Computed values

At the LAK with a full core hole on r²SCAN geometries level, an O atom (neighbours Ga at 1.82 Å (which has 4 O), In at 2.13 Å (5 O), In at 2.22 Å (5 O)) in low-density amorphous InGaZnO4 (4.75 g/cm³) (defect-free quenched configuration #2, spectral broadening 1 eV, measured ZnO peak used as the energy calibration standard) (remark: such values missed their lab check; a learned potential made the glass) shows a leading-edge position of the O K-edge XAS at σ_abs = 0.25 Mb of 531.31 eV, an O K-edge XAS centroid (528–548 eV) of 538.20 eV, an oxygen K-edge absorption peak energy (1st of 3 peaks) of 533.0 eV, a hν at the 2nd of 3 O K-edge absorption maxima of 537.4 eV and an O K-edge XANES peak position (peak 3 of 3) of 543.1 eV.